{"compound": "Ba2PmBiO6", "space_group": "C2/m, #12", "method": "r2SCAN", "electrons per atom (filled shells, Ba 5p)": 5.9, "band centre from the valence band top (filled shells, Ba 5p) [eV]": -10.52, "electrons per atom (filled shells, Pm 5d)": 1.4, "band centre from the valence band top (filled shells, Pm 5d) [eV]": -1.99, "electrons per atom (filled shells, Bi 6s)": 1.0, "band centre from the valence band top (filled shells, Bi 6s) [eV]": -7.97}
{"compound": "Ti4AlAsN2", "space_group": "P-6m2", "method": "r2SCAN", "volume [Å³ per atom]": 13.0}
{"compound": "In3Te4", "space_group": "R-3m, #166", "method": "r2SCAN+rVV10", "colour CIELAB (L*)": 71, "colour CIELAB (a*)": 0.00, "colour CIELAB (b*)": -7, "colour CIELAB (C*)": 7}
{"compound": "Zr2TaPd9", "space_group": "P4/mmm", "method": "r2SCAN", "magnetisation [T]": 0.041, "spin polarisation at Fermi level [%]": 30}